When CrSnO2 [P63/mmc] (+1.5% biaxial strain in the (11-20) plane, other dimensions held) is calculated with TASK, the density of states N(E) averaged over approximately EF ± 0.2 eV is 0.097 states/eV per atom, the spin polarisation near the Fermi level is 7.27 % and the maximum local spin moment is 3.164 Bohr magnetons.

When rhombohedral V2SSeTe2 [R3m, No. 160] (lattice fixed to that of Zr2SSeTe2) is calculated with HLE17, the density of states N(E) averaged over approximately EF ± 0.2 eV is 0.753 states/eV per atom, the spin polarisation near the Fermi level is 53.66 % and the maximum local spin moment is 2.389 Bohr magnetons.

We ran PBEsol on MgHfSb [P4/nmm] and found that its density of states N(E) averaged over approximately EF ± 0.2 eV is 0.293 states/eV per atom, its Voigt–Reuss–Hill shear modulus is 42.25 GPa, its aggregate Young's modulus Y (VRH) is 107.5 GPa, its second-order elastic constant C11 is 123.7 GPa, its second-order elastic constant C12 is 62.97 GPa and its second-order elastic constant C13 is 43.42 GPa.

When SrMg [Pm-3m] is calculated with r2SCAN, the density of states N(E) averaged over approximately EF ± 0.2 eV is 0.878 states/eV per atom, the average vF is 5.235 10⁵ m/s, the isotropically averaged Drude plasma energy is 4.710 eV and the product of resistivity and electron mean free path, averaged over directions is 14.32 10⁻¹⁶ Ω m².

When orthorhombic HfMoVN3 [Imm2, No. 44] is calculated with r2SCAN, the density of states N(E) averaged over approximately EF ± 0.2 eV is 0.503 states/eV per atom.

When rutile tungsten(IV) oxide [P4_2/mnm, No. 136] (biaxially strained by +1% in the (100) plane) is calculated with WC, the density of states N(E) averaged over approximately EF ± 0.2 eV is 0.265 states/eV per atom, the total energy per atom referenced to zero strain is 2.464 meV per atom and the mean in-plane normal stress in the tension-positive convention is 3.540 GPa.

We ran LDA on Au3Al [Imm2] and found that its density of states N(E) averaged over approximately EF ± 0.2 eV is 0.282 states/eV per atom and its average vF is 10.03 10⁵ m/s.

When hexagonal LaGeAl [P-6m2, No. 187] is calculated with vdW-DF3-opt1, the density of states N(E) averaged over approximately EF ± 0.2 eV is 0.217 states/eV per atom and the average vF is 3.864 10⁵ m/s.

When orthorhombic Sr2LiSi [Amm2, No. 38] (lattice fixed to that of Sr2CuSi) is calculated with PBEsol, the density of states N(E) averaged over approximately EF ± 0.2 eV is 0.716 states/eV per atom, the average vF is 2.493 10⁵ m/s, the isotropically averaged Drude plasma energy is 2.397 eV and the product of resistivity and electron mean free path, averaged over directions is 24.74 10⁻¹⁶ Ω m².

We ran PBEsol on La2PtNiN [P4/mmm] and found that its density of states N(E) averaged over approximately EF ± 0.2 eV is 0.795 states/eV per atom, its Voigt–Reuss–Hill shear modulus is 37.39 GPa, its aggregate Young's modulus Y (VRH) is 101.4 GPa, its second-order elastic constant C11 is 178.3 GPa, its second-order elastic constant C12 is 76.57 GPa and its second-order elastic constant C13 is 76.32 GPa.

When Zr2SnSe3Te3 [P3m1] (on the lattice of Zr2TiSe3Te3) is calculated with rVV10, the density of states N(E) averaged over approximately EF ± 0.2 eV is 0.418 states/eV per atom.

When orthorhombic EuScZn4 [Pmmm, No. 47] is calculated with PBEsol+SOC, the density of states N(E) averaged over approximately EF ± 0.2 eV is 1.022 states/eV per atom, the maximum local spin moment is 6.474 Bohr magnetons and the max. abs. orbital moment on a single atom is 0.402 Bohr magnetons.

We ran BLYP on orthorhombic La2Co4AsP3 [Amm2, No. 38] and found that its density of states N(E) averaged over approximately EF ± 0.2 eV is 0.682 states/eV per atom, its spin polarisation near the Fermi level is 19.18 % and its maximum local spin moment is 0.602 Bohr magnetons.

We ran HSE06 on tetragonal BaPtGe3 [I4mm, No. 107] and found that its density of states N(E) averaged over approximately EF ± 0.2 eV is 0.291 states/eV per atom.

When monoclinic MgAs2 [P2_1/m, No. 11] is calculated with AM05, the density of states N(E) averaged over approximately EF ± 0.2 eV is 0.304 states/eV per atom.

When NiInSn [I4/mmm] (on the lattice of NiAuSn) is calculated with r²SCAN+rVV10, the density of states N(E) averaged over approximately EF ± 0.2 eV is 0.308 states/eV per atom.

When tetragonal Mg2Y3Sc [P4/mmm, No. 123] (+1.5% uniaxial deformation along [100]) is calculated with PBEsol, the density of states N(E) averaged over approximately EF ± 0.2 eV is 1.476 states/eV per atom, the total energy per atom referenced to zero strain is 0.577 meV per atom and the uniaxial stress (tension positive) is 0.425 GPa.

When tetragonal Mo5NbRh2 [P-4m2, No. 115] is calculated with HSE12+SOC, the density of states N(E) averaged over approximately EF ± 0.2 eV is 0.817 states/eV per atom.

We ran LDA on orthorhombic WZrTi2N4 [Pmm2, No. 25] and found that its density of states N(E) averaged over approximately EF ± 0.2 eV is 0.475 states/eV per atom.

When cubic Zr6In2N [Fm-3m, No. 225] (lattice fixed to that of Ti6In2N) is calculated with r²SCAN-L, the density of states N(E) averaged over approximately EF ± 0.2 eV is 0.911 states/eV per atom.

We ran LDA on orthorhombic V2Ni [Fmmm, No. 69] (biaxially strained by +1% in the (010) plane) and found that its density of states N(E) averaged over approximately EF ± 0.2 eV is 1.014 states/eV per atom, its average vF is 3.319 10⁵ m/s, its total energy per atom referenced to zero strain is 2.480 meV per atom and its mean in-plane normal stress in the tension-positive convention is 3.142 GPa.

We ran optPBE-vdW on tetragonal TiPdCu [I4mm, No. 107] and found that its density of states N(E) averaged over approximately EF ± 0.2 eV is 0.662 states/eV per atom and its average vF is 2.738 10⁵ m/s.

We ran r²SCAN+SOC on orthorhombic Mg3RhGa2 [Immm, No. 71] (uniaxial strain ∥ [100]: +2%, transverse dimensions constant) and found that its density of states N(E) averaged over approximately EF ± 0.2 eV is 0.432 states/eV per atom, its total energy per atom referenced to zero strain is 1.615 meV per atom and its uniaxial stress (tension positive) is 1.500 GPa.

We ran BEEF-vdW on orthorhombic GaBNSb [Pmc2_1, No. 26] and found that its density of states N(E) averaged over approximately EF ± 0.2 eV is 0.191 states/eV per atom.

When trigonal HfVSi2C4 [P3m1, No. 156] is calculated with TPSS, the density of states N(E) averaged over approximately EF ± 0.2 eV is 0.259 states/eV per atom.

We ran r²SCAN+rVV10+SOC on rhombohedral CaAgAl4Ge2 [R-3m, No. 166] and found that its density of states N(E) averaged over approximately EF ± 0.2 eV is 0.161 states/eV per atom.

When monoclinic Cu2HgSnSTe3 [Cm, No. 8] is calculated with r2SCAN, the density of states N(E) averaged over approximately EF ± 0.2 eV is 0.062 states/eV per atom.

We ran HSE12s on MgZrZn [P4/nmm] (+3.6% biaxial strain in the (001) plane, other dimensions held) and found that its density of states N(E) averaged over approximately EF ± 0.2 eV is 0.572 states/eV per atom, its total energy per atom referenced to zero strain is 21.62 meV per atom and its mean in-plane normal stress in the tension-positive convention is 4.072 GPa.

We ran WC on monoclinic CaIn4Bi2 [C2/m, No. 12] and found that its density of states N(E) averaged over approximately EF ± 0.2 eV is 0.488 states/eV per atom.

We ran AM05 on hexagonal ZnNi2Cu3 [P6/mmm, No. 191] and found that its density of states N(E) averaged over approximately EF ± 0.2 eV is 0.484 states/eV per atom.

We ran HSE06+D3(BJ) on trigonal TiVTaS6 [P3m1, No. 156] and found that its density of states N(E) averaged over approximately EF ± 0.2 eV is 0.214 states/eV per atom, its spin polarisation near the Fermi level is 22.24 % and its maximum local spin moment is 1.136 Bohr magnetons.

We ran r2SCAN on V6CN2 [P312] (on the lattice of Ta6CN2) and found that its density of states N(E) averaged over approximately EF ± 0.2 eV is 0.758 states/eV per atom.